crystal, symmetry, system, theory, remark, result
Si0.5Ge0.5(100)(2×1) with one F per dimer atom, -, "etch step F(g) → F (on the site's own Ge), with none of the surface's bonds parted (the first reaction of F• near the Ge-Ge back bond of (*Ge)2GeF2; once the site has reacted with 1 F2), 1.22 nm² cell", rev-vdW-DF2//r²SCAN+rVV10, r2SCAN+rVV10 missed its lab check on barriers; a barrierless path may exist; another bond may react more easily; its electronic state is in doubt; one random arrangement of the alloy; semilocal DFT tends to lower or remove radicals' barriers; the etchant has already bound at the start; the saddle covers only part of the step; the saddle may be that of another motion, activation barrier in the reverse direction 0.16 eV
cyclo[CH2CH2CH2CH2CHCH] adsorbed on Ru(10-11), -, -, detailed balance with unit sticking on r²SCAN+rVV10//rev-vdW-DF2, the same calculation in rev-vdW-DF2 missed its lab check on binding energies, common logarithm of the desorption rate coefficient k_des in s⁻¹ at 200 °C -4.3; common logarithm of the desorption rate coefficient k_des in s⁻¹ at 300 °C -0.5; common logarithm of the desorption rate coefficient k_des in s⁻¹ at 400 °C 2.1
bond-breaking step that turns adsorbed CH2NH2 into adsorbed CH2NH plus hydrogen adatom on Al/Co-terminated CoAl(110), -, -, RPBE//rev-vdW-DF2, not checked against measurements, energy of reaction with all species adsorbed separately -0.62 eV
α-cristobalite SiO2(101) surface with 4.9 single silanol groups per nm², -, "C atom (in C8H19MoN2; bonded to N and 3 C; one of 2 alike) of the adsorbed product of the step O-Mo(NtBu)2(NMe2)* → O-MoH(NtBu)2* + MeN=CH2 (earlier: Mo(NtBu)2(NMe2)2 binds at O-H and loses NMe2 as HNMe2), coverage 0.61 per nm²", r²SCAN+rVV10, the product may have lower forms, C–N bond length 1.45 angstrom; d_C-C 1.53 angstrom; height relative to the topmost heavy atom of the surface before adsorption 2.3 angstrom
a-InGaZnO4 (cooling rate 270 K/ps), -, "O atom (bonded to 2 In and 1 Zn; 3.05 Å from the defect) at an O vacancy holding two H (charge +2; as one H on metal and a hydroxyl; the missing O was bonded to 3 Zn; nearest metals Zn at 1.8 Å, Zn at 2.2 Å, Zn at 2.5 Å, Zn at 3.2 Å and In at 3.7 Å)", r²SCAN, "not checked against measurements; a learned potential made the glass; without the cell's charged background, about 0.2 eV higher per unit of positive charge; with the core hole its sign may differ", "initial-state O 1s core-level shift (CLS) from the mean O binding energy in the defect-free film -0.14 eV; O 1s binding energy shift without final-state effects, relative to the same atom in the absence of the defect 0.09 eV"
neutral Zr atom interacting with a neutral Ba atom in vacuum, -, "lowest electronic state found, relative to the separate atoms", scalar-relativistic CCSD(T), not checked against measurements, interatomic potential energy U(r) at r = 1.4 Å 60.64 eV; interatomic potential energy U(r) at r = 1.5 Å 41.14 eV; interatomic potential energy U(r) at r = 1.6 Å 27.86 eV; interatomic potential energy U(r) at r = 1.8 Å 12.47 eV; interatomic potential energy U(r) at r = 2 Å 5.057 eV; interatomic potential energy U(r) at r = 2.2 Å 1.543 eV
gaseous MoO2Cl(NEt2), -, name: chloro(diethylamido)dioxomolybdenum, ωB97M-V without VV10//ωB97X-D3(BJ), -, permanent dipole moment 5.08 D
the gas-phase ion-pair formation e⁻ + Si(SiH3)Cl3 → SiCl3⁻ + SiH3⁺ + e⁻, -, -, CCSD(T)//ωB97X-D3(BJ), not checked against measurements, thermochemical threshold at 0 K 8.51 eV
"W (110), bare", -, "reaction [C5H7O2]* + Ta(NMe2)5 → NMe2* + [C5H7O2]Ta(NMe2)4* (Ta(NMe2)5 = pentakis(dimethylamido)tantalum) at a full inhibitor layer of acetylacetone (enol) (bound by Hacac → C5H7O2* + ½ H2; 2.7 per nm²), less one molecule per cell,, 1.48 nm² cell", rev-vdW-DF2//r²SCAN+rVV10, "not checked against measurements; from a constrained structure, not a true saddle", transition-state energy relative to the separated reactants 2.47 eV; transition-state energy relative to the adsorbed state 3.37 eV
diffusion of the Al vacancy along the (112)[1-10] symmetric tilt grain boundary in θ-CuAl2, -, -, RPBE, not checked against measurements, "migration energy along [1-10] 0.99 eV; migration energy along [11-1] 0.99 eV; excess migration barrier over bulk for the easiest direction 0.47 eV; migration barrier in the easiest direction minus the bulk's, plus the segregation energy -0.69 eV"
gas-phase reaction SeH(vinyl) → SeH + vinyl, -, -, r²SCAN-D4//PBE0-D3(BJ), not checked against measurements, DH_298 (bond dissociation enthalpy) 293.0 kJ mol⁻¹
layer of SiO2 on top of Si3N4, -, Si atom (bonded to 1 O at 1.70 Å and 1 N at 1.71 Å with an angle of 104°; 0.0 Å from the defect's centre; 0.2 Å into the amorphous Si3N4 from the interface) at a Si dangling bond (backed by two N and one O) (charge -1; 0.2 Å into the amorphous Si3N4 from the interface) in a stack, PBEsol ΔSCF on HSE06 geometries, atoms' shifts narrowly missed their lab check; one small model of the interface; the frozen core made Si's shifts 12% too large in test molecules, Si 2p core-level shift (CLS) referenced to the same atom in the defect-free cell -1.36 eV; initial-state component of the Si 2p CLS vs. the same atom in the defect-free cell -1.30 eV; final-state relaxation contribution to the Si 2p BE shift vs. the same atom with no defect -0.06 eV
"SiFI3 adsorbate on Mo3Si(110), Si-terminated", -, -, rev-vdW-DF2, "this method missed its lab check; some starts fell apart, so it may be short-lived", "adsorption energy E_ads (negative = bound) -2.36 eV; formation energy referenced to gas-phase HF, SiH4, HI and H2 -5.53 eV"
elementary step SiBr(ads) + H(ads) → HBr(ads) + Si(ads) on Mo(110), -, -, optB88-vdW//rev-vdW-DF2, not checked against measurements, energy of reaction with all species adsorbed separately 1.55 eV
gas-phase reaction V(NMe2)4 → VH(NMe2)3 + MeN=CH2, -, -, ωB97M-V//PBE0-D3(BJ), not checked against measurements, reaction enthalpy ΔHr at T = 298 K 187.7 kJ mol⁻¹; G(products) − G(reactants) at 298 K and 1 bar 131 kJ mol⁻¹; G(products) − G(reactants) at 500 K and 1 bar 91 kJ mol⁻¹; G(products) − G(reactants) at 700 K and 1 bar 51 kJ mol⁻¹
AsMe3 adsorbed on bare Cu(111), -, "coverage 1.14 per nm², intact", vdW-DF2, the same calculation in r2SCAN+rVV10 missed its lab check, adsorption energy (negative if bound) -0.74 eV
Al-for-Si substitution at the (211) twin boundary in C11b WSi2, -, one solute atom per 0.85 nm², RPBE, not checked against measurements, "ΔW_sep per solute atom (Rice-Wang), solute at the most stable site of either fracture surface, negative for embrittlement 0.60 eV"
"SiH4* on ScSi(010) (Sc/Si termination, cell with c < a < b)", -, -, detailed balance with unit sticking on r²SCAN+rVV10//rev-vdW-DF2, the same calculation in rev-vdW-DF2 missed its lab check on binding energies, common logarithm of the desorption rate coefficient k_des in s⁻¹ at 200 °C 3.1; common logarithm of the desorption rate coefficient k_des in s⁻¹ at 300 °C 5.2; common logarithm of the desorption rate coefficient k_des in s⁻¹ at 400 °C 6.7
dissociation of adsorbed AlBrI3 into AlI3* and Br* on Al-terminated Al3Ta(110), -, -, harmonic transition-state theory on optB88-vdW//rev-vdW-DF2, the same calculation in rev-vdW-DF2 missed its lab check on barriers; a bond is so stretched that an adsorbate may be little more than its pieces, decadic logarithm of the forward rate coefficient in s⁻¹ at 200 °C 11.8; decadic logarithm of the forward rate coefficient in s⁻¹ at 300 °C 11.8; decadic logarithm of the forward rate coefficient in s⁻¹ at 400 °C 11.9
fluorine adatom on GaN(10-10) functionalized with one OH group at each top-layer gallium and one hydrogen atom at each top-layer nitrogen, -, coverage 1.01 per nm², ωB97M-V//r²SCAN+rVV10, not checked against measurements; a bond of the surface opens, "adsorption energy (negative if bound) -1.60 eV; adsorption energy per half F2 molecule consumed, free F2 as reference -0.78 eV"
a free-standing (110) film of 10 cation layers cut from rock salt (Fm-3m) MgO, -, "2×2 cell, with 2 × (O replaced by NH) on each face per 50 Å² cell", r²SCAN+rVV10, not checked against measurements, tensile surface stress along the 5.92 Å in-plane lattice vector (compression negative) -4.77 N/m; tension-positive surface stress at right angles to the cell's 5.92 Å side 4.74 N/m; absolute in-plane shear surface stress parallel to the 5.92 Å cell edge 0.00 N/m
the aqueous equilibrium [Sb(H3SiO4)(OH)2(H2O)] ⇌ [Sb(H2SiO4)(OH)2(H2O)]⁻ + H⁺, -, "ligand, in any protonation state: silicate", PBE0-D3(BJ)/SMD//B3LYP-D4 with no outer waters and a literature proton hydration energy, the same calculation in ωB97M-V/SMD missed its lab check; the method's mean absolute error on like measurements is 4.1 log units, acid dissociation exponent at 25 °C 12.9
monoclinic HfO2, P21/c, "H–N complex (H(i)–N(O)), charge +2, at a 3-fold site of O, C1 symmetry, local vibrational mode: the highest of 3, mainly a stretch of N-H", r²SCAN, -, ω_harm 3402 1/cm; ω_harm (defect H → D) 2485 1/cm; harmonic LVM frequency (defect nitrogen as ¹⁵N instead of ¹⁴N) 3394 1/cm
single Cu adatom on the Ta(110) surface whose outermost layer is one-quarter Zr, -, -, transition-state theory on r²SCAN+rVV10, not checked against measurements; the slab's magnetism may be an artefact; the added element's arrangement is assumed, k_hop per path along the easiest direction (T = 25 °C) 3.9 s⁻¹; k_hop per path along the easiest direction (T = 100 °C) 930 s⁻¹; k_hop per path along the easiest direction (T = 250 °C) 470000 s⁻¹; k_hop per path along the easiest direction (T = 400 °C) 1.5e+07 s⁻¹